Simulation summary

HSE06-D3(BJ)//r2SCAN+rVV10 with a ωB97M-V cluster correction predicts that the reaction SiH3CH3(g) + H* → SiH2CH3* + H2(g) (exchange with a surface group; the two bonds swap partners) at a surface Ge atom next to Si on H:Si(001)-2×1 (2.36 nm² surface cell) (remark: not checked against measurements; a state may be no true minimum) has a reaction energy (from the separated reactants to the adsorbed products, before desorption) of -0.34 eV and a desorption energy of the gaseous product of 0.03 eV.
ωB97M-V//ωB97X-D3(BJ) gives the gas-phase reaction C6H5NH2 + Si(NH2)(OSiH3)3 → NH3 + Si(OSiH3)3(NHC6H5) (second reactant: a molecular model of an amino group on oxide; surface modeled: silicon oxynitride) a Eckart tunneling factor at the highest transition state (100 °C) of 3.7, a Eckart tunneling factor at the highest transition state (200 °C) of 2.1, a Eckart tunneling factor at the highest transition state (300 °C) of 1.6 and a Eckart tunneling factor at the highest transition state (400 °C) of 1.4.
optB88-vdW//rev-vdW-DF2 predicts that the bond scission of adsorbed CHCC that gives CH* and C2* on the Si-terminated (101̄2) surface of TaSi₂ (remark: not checked against measurements; the surface itself rearranges) has a reaction energy (each species adsorbed separately) of 0.38 eV.
DFT-r2SCAN predicts that substitutional C on the O site complexed with substitutional C on the O site in bixbyite In₂O₃ (charge +4, C1 symmetry, local vibrational mode: the 6th highest of 6 found about its light atoms) (remark: its lab check passed, but had no case like this; further local modes may be missing) has an isotope shift of the harmonic wavenumber (¹³C in place of ¹²C at both of the defect's C) of -7.6 cm-1.
scalar-relativistic ωB97M-V gives a pair of neutral Y and La atoms in vacuum (lowest electronic state found, head-on collision, vs. center-of-mass energy) (remark: not checked against measurements) a distance of closest approach (at 1000 eV) of 0.705 Å and a distance of closest approach (at 3000 eV) of 0.504 Å.
DFT-PBEsol predicts that wurtzite ZnO with 8.33% Ca on the cation sublattice ((0001) film, 0% biaxial strain, one Zn₄₄Ca₄O₄₈ SQS, single-domain) (remark: the same calculation in r2SCAN+rVV10 missed its lab check) has a piezoelectric constant d33,f of a clamped film (along its normal) of 7.53 pm/V.
DFT-r2SCAN predicts that an O atom (bonded to 3 In; 2.88 Å from the defect) at interstitial H (charge -1; as a hydroxyl; nearest metals In at 2.5 Å, In at 2.8 Å, In at 2.8 Å, In at 3.1 Å and In at 3.4 Å) in amorphous In-Zn-O with In:Zn = 2:1 (remark: not checked against measurements; a learned potential made the glass; metals trap two of the electrons, and in HSE06 such forms are almost never as stable as charge +1; includes a lasting rearrangement of the glass; without the cell's charged background, about 0.2 eV higher per unit of positive charge; with the core hole its sign may differ) has an initial-state O 1s binding-energy shift (relative to its element's mean in the defect-free film) of -0.30 eV and an initial-state O 1s binding-energy shift (relative to the same atom without the defect) of -0.11 eV.
r2SCAN+rVV10 predicts that wurtzite Al0.67Sc0.33N with Gd on 16.7% of the cation sites (stress-free, one quasi-random Al24Sc16Gd8N48 cell) has an effective coordination number of Al of 3.9, a mean bond length of Al of 1.921 Å, an effective coordination number of Sc of 4.0, a mean bond length of Sc of 2.102 Å, an effective coordination number of Gd of 4.1 and a mean bond length of Gd of 2.260 Å.
r2SCAN+rVV10 predicts that one H2O molecule in Si₂N₂O (amorphous) (static structure, most stable location in one simulation box, center-to-nearest-atom distance in undisturbed glass: 2.23 Å, shortest contact: H···N 1.69 Å) (remark: a learned potential made the glass; for the intact gas, which may also react with the glass) has a harmonic wavenumber of the guest with the glass held still (7th highest mode) of 390 cm-1, a harmonic wavenumber of the guest with the glass held still (8th highest mode) of 320 cm-1 and a harmonic wavenumber of the guest with the glass held still (9th highest mode) of 240 cm-1.
r2SCAN ΔSCF predicts that a substitutional As dopant complexed with a substitutional Se dopant in diamond cubic Si in Fd3̄m, no. 227 (charge +1, atom: Si with 3 Si at 2.33 to 2.35 Å and 1 Se at 2.39 Å, 2.4 Å from the defect) (remark: such values missed their lab check; one k-point can split like atoms by about 0.3 eV; the frozen core may make Si's shifts 10 to 20% too large) has a core-level Si 2p binding-energy shift (relative to the perfect crystal) of 1.03 eV, an initial-state part of the Si 2p shift (relative to the perfect crystal) of 1.06 eV and a final-state (screening) part of the Si 2p shift (relative to the perfect crystal) of -0.03 eV.
DFT-PBEsol predicts that F at the (112̄1)[11̄00] symmetric tilt grain boundary in hcp Ru (solute coverage 1.19 atoms/nm²) (remark: the same calculation in r2SCAN missed its lab check) has a segregation energy from its most stable site in bulk Ru (negative if bound) (most stable site) of -1.16 eV.
r2SCAN+rVV10 predicts that the reaction In(CH3)3(g) + NH2* → NH(In(CH3)2)* + CH4(g) (exchange with a surface group; the two bonds swap partners) at a surface In atom on otherwise H-covered InN(0001) (H on three top atoms in four, a neighbouring In bears H, 1.30 nm² cell) (remark: the surface rearranged as it relaxed) has a length of the new In-N bond in the product of 2.20 Å.